Calculated properties

one-shot HSE06 on r²SCAN+rVV10 orbitals and geometries gives a T-phase (P42/nmc) Hf0.5Zr0.5O2 (101) film with 6 layers of metal ions and vacuum on both sides (indexed on a 3.6 × 3.6 × 5.2 Å cell, Hf and Zr in alternate planes, bare, doped with 1 N for O and 1 F for O per 45 Å² cell, dopants in the second cation layer) (remark: the same calculation in r2SCAN+rVV10 missed its lab check; the doped film is only metastable; the doped film is only metastable with the dopants in the middle) a segregation energy relative to the middle of the film (negative if favorable) of -0.511 eV per N.